Simulation summary

formula	space group	case	theory	result
In$_2$Li$_2$SrP$_2$ (indium lithium strontium phosphide)	#166	on the lattice of Na2Li2SrP2	DFT-r2SCAN	mean nearest-neighbour distance 2.752 Å; mean distance between the indium site and the 11 closest atoms 3.113 Å
CoNiCu3	Cm	+5.4% shear strain between [001] and [010]	DFT-PBEsol	mean nearest-neighbour distance 2.410 Å; shortest Cu–X distance (X in the first shell) 2.432 Å; largest Cu–ligand distance in the first coordination shell 2.596 Å
Zr$_2$Ir$_3$CuSi$_4$ (zirconium iridium copper silicide)	#115	+3% biaxial strain in the (001) plane, other dimensions held	DFT-r2SCAN	mean nearest-neighbour distance 2.521 Å; shortest Si–X distance (X in the first shell) 2.354 Å; largest Si–ligand distance in the first coordination shell 2.442 Å
TiRh intermetallic	#123	+3% uniaxial strain along [001], other dimensions held	DFT-r2SCAN	mean nearest-neighbour distance 2.721 Å; shortest Rh–X distance (X in the first shell) 2.721 Å; largest Rh–ligand distance in the first coordination shell 2.950 Å
UCdO4	R-3m	+4.5% biaxial strain in the (0001) plane, other dimensions held	DFT-r2SCAN	mean nearest-neighbour distance 2.178 Å; shortest U–X distance (X in the first shell) 1.962 Å; largest U–ligand distance in the first coordination shell 2.380 Å
pyrochlore Sc$_2$Si$_2$O$_7$	-	+4.5% shear strain between [001] and [110]	DFT-r2SCAN	mean nearest-neighbour distance 1.831 Å; shortest O–X distance (X in the first shell) 1.742 Å; largest O–ligand distance in the first coordination shell 2.027 Å
LaY$_5$Bi$_6$ intermetallic	#12	-2.4% uniaxial strain along [100], other dimensions held	DFT-r2SCAN	mean nearest-neighbour distance 3.128 Å; shortest Y–X distance (X in the first shell) 3.081 Å; largest Y–ligand distance in the first coordination shell 3.177 Å
TiCr$_2$AlC$_2$ (titanium chromium aluminum carbide)	#194	+2.25% shear strain between [11-20] and [0001]	DFT-PBEsol	mean nearest-neighbour distance 2.083 Å; shortest Ti–X distance (X in the first shell) 2.116 Å; largest Ti–ligand distance in the first coordination shell 2.137 Å